DFT results

Formula, Space group, System, Method, Remark, Result
BiPd2O4, P-1, "(100) surface, ending in O over BiO", DFT-r2SCAN, -, workfunction 4.68 eV
(001) FeCu2Al7 surface, "P4/mnc, no. 128", 4 Cu termination above 4 Al, DFT-r2SCAN, -, workfunction 4.53 eV
MgCdZn2Te4, I-42m, Al on Zn's site, r²SCAN+rVV10 with HSE06 band edges, -, (1+/0) CTL above the VBM 2.22 eV; (1+/0) CTL below the CBM 0.02 eV
(20-1) Tl2Hg3S4 surface, "C2/c, no. 15", S termination above Hg and Tl, r²SCAN+rVV10, -, "surface relaxation Δz of the outer S atoms (relative to the slab center, outward positive) -0.03 Å"
(101) NdRh2Ge2 surface, "I4/mmm, no. 139", half a plane of Nd termination above Rh, DFT-r2SCAN, -, surface energy σ 1.62 J/m²
ordered MgBr0.5Cl1.5, "R-3m, no. 166", Br on the Cl site (BrCl), r²SCAN+rVV10 with HSE06 band edges, -, emission FWHM at 300 K for electron capture in charge state +1 0.60 eV
(0001) ZrAgAl surface, "P-6m2, no. 187", half a plane of Zr termination above AgAl, DFT-r2SCAN, -, surface energy σ 1.69 J/m²
LiMnBr3, P21/m, -, r²SCAN+U+rVV10, -, theoretical electronic band gap of a single layer 4.14 eV; theoretical monolayer direct band gap 4.21 eV
GeO, "Pbcm, no. 57", -, r²SCAN+rVV10, -, layer thickness between outermost atomic planes 2.34 Å; interlayer distance in the bulk crystal 5.42 Å; minimum interatomic separation between neighbouring layers 3.68 Å
Ge0.857Pb0.143Te, "R3m, no. 160", randomly mixed alloy, r²SCAN+rVV10, -, ⟨d_NN(Ge–Te)⟩ 3.05 Å; ⟨d_NN(Pb–Te)⟩ 3.19 Å
Ca2HfO4, "Pbam, no. 55", Al-for-Hf substitution (AlHf), r²SCAN with HSE06 band edges, -, zero-phonon line energy E_ZPL for capture of an electron by the defect with charge 0 4.21 eV; E_rel (e⁻ capture at q = 0) 1.45 eV; mean phonon energy E_ph for capture of an electron by the 0 charge state 57 meV; lower bound on the electron–phonon coupling strength (Huang–Rhys S) for electron capture at defect charge 0 25.5; classical energy barrier to non-radiative electron capture by the defect in charge state 0 1.31 eV; PL peak position for radiative electron capture by the 0 charge state 2.76 eV
rocksalt MgS, "Fm-3m, no. 225", Cu-for-Mg substitution (CuMg), r²SCAN with HSE06 band edges, -, zero-phonon line energy E_ZPL for capture of an electron by the defect with charge 0 2.19 eV; E_rel (e⁻ capture at q = 0) 0.61 eV; mean phonon energy E_ph for capture of an electron by the 0 charge state 33 meV; lower bound on the electron–phonon coupling strength (Huang–Rhys S) for electron capture at defect charge 0 18.7; classical energy barrier to non-radiative electron capture by the defect in charge state 0 1.02 eV; PL peak position for radiative electron capture by the 0 charge state 1.58 eV
CaSiO3-walstromite, -, interstitial Si (Si_i), r²SCAN with HSE06 band edges, -, (1-/2-) CTL above the VBM 4.95 eV; (1-/2-) CTL below the CBM 1.64 eV
baddeleyite-type HfO2, -, Y–Zr defect pair (YHf–ZrHf), DFT-HSE06, -, total spin moment for q = +1 2 μ_B; total spin moment for q = 0 1 μ_B; total spin moment for q = -1 0 μ_B
(201) PtNb8S20 surface, "C2/m, no. 12", half a plane of S termination above 2 S and S, r²SCAN+rVV10, -, workfunction 5.58 eV
(110) ordered Ga0.25Al0.75N surface, "P-43m, no. 215", "GaAlN2 termination above Al2N2, from the bulk band edges", DFT-r2SCAN, -, CBM depth below vacuum 2.39 eV
PbB4O7, "Pmn2_1, no. 31", "F-for-O substitution (FO), Wyck. 2a, frac. coords. 0 0.76 0.39", DFT-HSE06, further charges may be stable, (1+/1-) CTL above the VBM 4.90 eV; (1+/1-) CTL below the CBM 0.72 eV
tetragonal scheelite BiVO4, I41/a, Cl on O's site, r²SCAN with HSE06 band edges, -, (1+/0) CTL above the VBM 2.23 eV; (1+/0) CTL below the CBM 1.06 eV
Cu5Sn2Te7, "C2, no. 5", -, r²SCAN+rVV10, -, N(E_F) with SOC 0.27 per eV per atom
In2Se2S, "I4_1md, no. 109", F-for-Se substitution (FSe), r²SCAN+rVV10 with HSE06 band edges, further charges may be stable, (1+/1-) CTL above the VBM 1.41 eV; (1+/1-) CTL below the CBM 0.94 eV
BaGeSi3O9, P-6c2, Al on Si's site, r²SCAN with HSE06 band edges, further charges may be stable, (0/1-) CTL above the VBM 1.92 eV; (0/1-) CTL below the CBM 4.08 eV
corundum-type Mg4Ta2O9, "P-3c1, no. 165", "F-for-O substitution (FO), Wyckoff position 6f (0.29, 0, 0.25)", DFT-HSE06, -, (1+/0) CTL above the VBM 5.35 eV; (1+/0) CTL below the CBM 0.69 eV; (0/1-) CTL above the VBM 5.48 eV; (0/1-) CTL below the CBM 0.56 eV
RbTmP4O12, "P2_1/c, no. 14", "N-for-O substitution (NO), atomic position 4e: 0.27, 0.05, 0.6", r²SCAN with HSE06 band edges, further charges may be stable, zero-phonon line energy E_ZPL for capture of an electron by the defect with charge 0 4.96 eV; E_rel (e⁻ capture at q = 0) 1.31 eV; mean phonon energy E_ph for capture of an electron by the 0 charge state 97 meV; lower bound on the electron–phonon coupling strength (Huang–Rhys S) for electron capture at defect charge 0 13.4; classical energy barrier to non-radiative electron capture by the defect in charge state 0 2.55 eV; PL peak position for radiative electron capture by the 0 charge state 3.65 eV
Rb2Zn2AsP, P-6m2, "Gd on Zn's site, site 1c at 1/3 2/3 0", r²SCAN+rVV10 with HSE06 band edges, further charges may be stable; 4f levels left out, (1+/0) CTL above the VBM 0.76 eV; (1+/0) CTL below the CBM 0.42 eV
(10-14) Bi2Te3-type In2Te3 surface, -, "Te termination above In, Te, Te and In", r²SCAN+rVV10, -, direction-averaged surface stress (tensile positive) 0.6 N/m
Al4SnO7, "Pmn2_1, no. 31", interstitial Sn (Sn_i), r²SCAN with HSE06 band edges, further charges may be stable, number of unpaired electrons in the +4 charge state 0.00; number of unpaired electrons in the +3 charge state 1; number of unpaired electrons in the +2 charge state 0.00; number of unpaired electrons in the +1 charge state 1; number of unpaired electrons in the 0 charge state 0.00
zircon-type HfSiO4, -, vacancy–H defect pair (V_Hf–H_i), PBE0, the host may rearrange around v_Hf–H_i(+2); the host may rearrange around v_Hf(+1), "binding energy of the complex ((V_Hf–H_i)^{2+} formed from V_Hf^{1+} + H_i^{1+}, > 0 is attractive) 1.54 eV"
beta-Ca2SiO4, -, "interstitial O (O_i), optimal growth conditions for forming the defect", r²SCAN with HSE06 band edges, further charges may be stable, formation energy with the Fermi level at midgap 1.98 eV
(110) Sc6Al2O surface, "Fm-3m, no. 225", half a plane of Sc termination above Sc2Al2O, DFT-r2SCAN, -, workfunction 3.33 eV
BaB2Se6, "Cmce, no. 64", "O-for-Se substitution (OSe), at (0, 0.1, 0.36), Wyckoff 8f, defect E_form minimized over allowed chemical potentials", r²SCAN with HSE06 band edges, further charges may be stable, formation energy with the Fermi level at midgap 0.88 eV
(001) Pb6CdTeO10 surface, "C222_1, no. 20", "half a plane of O termination above O and PbTe, from the bulk band edges", DFT-r2SCAN, -, ionization energy 6.45 eV
(11-20) BiAlF6 surface, "R-3, no. 148", "F termination above 2 F, from the bulk band edges", DFT-r2SCAN, -, ionization energy 9.10 eV